Simulation summary

formula & system & theory & remark & nuclear quadrupole interaction constant C_Q(¹¹⁵In) [MHz] & electric field gradient asymmetry parameter \\
\hline
InGaZnO4 in a low-density amorphous state at 5.53 g/cm³ & In atom (neighbours O at 2.12, 2.15, 2.26 and 2.28 Å; H at 1.72 Å; nearest metal Zn at 3.24 Å; 1.72 Å from the defect) at interstitial H (charge -1; as H on metal; nearest metals In at 1.7 Å, Ga at 2.9 Å, In at 2.9 Å, Ga at 3.4 Å and Ga at 3.5 Å) & LAK on r2SCAN geometries & such values missed their lab check, which had only other elements; a learned potential made the glass; usually not the lowest form at this charge; includes a lasting rearrangement of the glass & -501 & 0.69 \\